First-principles data

SrMg$_2$Rh (R3m), neutral Rh antisite on the Mg site (Rh$_{\mathrm{Mg}}$) (site 2 of 2), 32-atom cell
functional: r2SCAN
average outward relaxation of the first-neighbor shell around the defect: -0.145 angstrom
maximum atomic displacement in the host lattice: 0.280 angstrom

Nb$_3$CN$_2$ (R32), neutral N antisite on the C site (N$_{\mathrm{C}}$), 48-atom cell
functional: r2SCAN
average outward relaxation of the first-neighbor shell around the defect: 0.010 angstrom
maximum atomic displacement in the host lattice: 0.018 angstrom

Mg$_2$Sc$_3$MnS$_8$ (R$\bar{3}$m), neutral Sc vacancy (V$_{\mathrm{Sc}}$), 28-atom cell
functional: r2SCAN
average outward relaxation of the first-neighbor shell around the defect: 0.056 angstrom
maximum atomic displacement in the host lattice: 0.171 angstrom

Y2MnS4 (Cmc21), neutral S vacancy (site 3 of 4), 28-atom cell
functional: r2SCAN
remark: not the ground state
average outward relaxation of the first-neighbor shell around the defect: 0.123 angstrom
maximum atomic displacement in the host lattice: 0.174 angstrom

MgTiPt$_6$ (P4/mmm), neutral Mg vacancy (V$_{\mathrm{Mg}}$), 32-atom cell
functional: r2SCAN
average outward relaxation of the first-neighbor shell around the defect: -0.035 angstrom
maximum atomic displacement in the host lattice: 0.036 angstrom

Hf3Ti4TaN8 (R-3m), neutral Ti vacancy (site 1 of 2), 32-atom cell
functional: r2SCAN
average outward relaxation of the first-neighbor shell around the defect: 0.115 angstrom
maximum atomic displacement in the host lattice: 0.159 angstrom

Y$_2$GeCl$_2$ (R$\bar{3}$m), neutral Cl vacancy (V$_{\mathrm{Cl}}$), 35-atom cell
functional: r²SCAN+D3(BJ)
average outward relaxation of the first-neighbor shell around the defect: 0.163 angstrom
maximum atomic displacement in the host lattice: 0.165 angstrom

Mg$_4$Sc$_5$Au (P4/mmm), neutral Mg vacancy (V$_{\mathrm{Mg}}$) (8-fold site), 40-atom cell
functional: r2SCAN
average outward relaxation of the first-neighbor shell around the defect: -0.143 angstrom
maximum atomic displacement in the host lattice: 0.146 angstrom